Calculated properties

ordered Th5Hf2.5Ti0.5O16(41-1) surface (P2)
functional: DFT (r2SCAN)
surface energy per unit area: 1.02 J/m2

CsO2Sc(100) surface (I-42d)
functional: r²SCAN+rVV10
surface energy per unit area: 1.11 J/m2

FeTe2 (Pa-3), (210) surface
functional: r²SCAN+rVV10
surface energy per unit area: 0.51 J/m2

CsSrBi (Pnma), (101) surface
functional: r²SCAN+rVV10
surface energy per unit area: 0.38 J/m2

HgNa2Sn(100) surface (Cmcm)
functional: DFT (r2SCAN)
surface energy per unit area: 0.31 J/m2

Ba4Mn2TaSbO11F (I4mm), (211) surface
functional: DFT (r2SCAN)
surface energy per unit area: 0.98 J/m2

LiCdBi (Pnma), (100) surface
functional: r²SCAN+D4
surface energy per unit area: 0.35 J/m2

V6Fe12Ga5Ge (Cmmm), (021) surface
functional: DFT (r2SCAN)
surface energy per unit area: 2.26 J/m2

ordered BiSbTe0.5Se2.5(201) surface (P2_1/m)
functional: r²SCAN+rVV10
surface energy per unit area: 0.30 J/m2

LiN4Ta3(111) surface (Pmma)
functional: DFT (r2SCAN)
surface energy per unit area: 2.35 J/m2

Co3GeMgMn(10-11) surface (P6_3mc)
functional: r²SCAN+rVV10
surface energy per unit area: 2.05 J/m2

calcium arsenide(10-14) surface (R-3c)
functional: DFT (r2SCAN)
surface energy per unit area: 0.73 J/m2